{"compound": "bare Ge(100), with buckled dimers (p(2×2))", "system": "C atom (bonded to H, 2 C and Pt) of intact adsorbed Pt(MeCp)Me3, coverage 0.78 per nm²", "method": "r²SCAN ΔSCF on r²SCAN+rVV10 geometries", "remark": "not checked against measurements; partly dissociated, with a bond stretched by over 18%; at best metastable, as a reacted form is lower", "initial-state part of the C 1s shift (relative to C bonded to H, 2 C and Pt in gaseous Pt(MeCp)Me3, 1.42, 1.43 and 2.33 Å from its heavy neighbours) [eV]": 0.75}
{"compound": "clean (100) surface of MgO", "system": "C atom (in C3H9Si; bonded to 3 H and Si; one of 3 alike) of the adsorbed product of the step SiMe3(NMe2) → SiMe3* + NMe2*, coverage 0.71 per nm²", "method": "r²SCAN ΔSCF on r²SCAN+rVV10 geometries", "remark": "not checked against measurements; the product may have lower forms", "initial-state component of the C 1s chemical shift with respect to C with one Si and 3 H neighbours in N,N-dimethyltrimethylsilylamine vapour [eV]": -0.18}
{"compound": "clean (110) surface of In0.5Ga0.5As", "system": "C atom (bonded to H and 2 O) of intact adsorbed HCOOH, coverage 0.69 per nm²", "method": "r²SCAN ΔSCF on r²SCAN+rVV10 geometries", "remark": "not checked against measurements; the alloy is an ordered stand-in", "initial-state part of the C 1s BE shift, referenced to C bonded to H and 2 O in gaseous HCOOH [eV]": 1.47}
{"compound": "hydroxyl-covered hexagonal La2O3(0001) bearing 10.0 OH groups per square nanometer", "system": "C atom (in C7H12HfNO; bonded to H, 2 C and Hf; one of 5 alike) of the adsorbed product of the step O-Hf(C5H5)(NMe2)2* + H2O → O-Hf(C5H5)(NMe2)(OH)* + HNMe2 (earlier: HfCp(NMe2)3 binds at O-H and loses NMe2 as HNMe2), coverage 0.83 per nm²", "method": "r²SCAN ΔSCF on r²SCAN+rVV10 geometries", "remark": "not checked against measurements; one of several forms of this termination; the surface is metastable, as it has a lower form; the product may have lower forms", "initial-state part of the C 1s shift (relative to C bonded to H, 2 C and Hf in gaseous HfCp(NMe2)3) [eV]": -0.73}
{"compound": "SiO2-covered 4H-SiC(1-100)", "system": "C atom (bonded to 1 C at 1.55 Å and 3 Si at 1.89 to 1.94 Å; bonded to the added C; 1.3 Å into the 4H-SiC from the interface) at C on Si's site (charge -1; spin moment 1 μB; 2.3 Å into the 4H-SiC from the interface) in a stack", "method": "PBEsol ΔSCF on HSE06 geometries", "remark": "atoms' shifts narrowly missed their lab check; one small model of the interface", "initial-state contribution to the C 1s core-level shift relative to the mean line position inside defect-free 4H-SiC [eV]": 0.07, "screening term in ΔEB(C 1s), with the mean line inside the defect-free 4H-SiC taken as zero [eV]": 0.16}